Calculated properties

α-NbO2 (I41/a), at 600 K | r2SCAN meta-GGA | lattice thermal conductivity 3.5 W/mK | lattice thermal conductivity κ_l in the absence of isotopic disorder 3.5 W/mK | lattice thermal conductivity of a polycrystal with 100 nm grains 3.1 W/mK | lattice thermal diffusivity 1.1 mm²/s | isochoric heat capacity per unit volume 3.27 MJ/(m³ K) | mode-heat-capacity-weighted average anharmonic linewidth as a percentage of frequency 5.3
yttrium iridium boride YIr3B2 (P6/mmm) | r2SCAN meta-GGA | ρ_a(300 K) 76 micro-ohm cm | ρ (I ∥ c) at 300 K 29 micro-ohm cm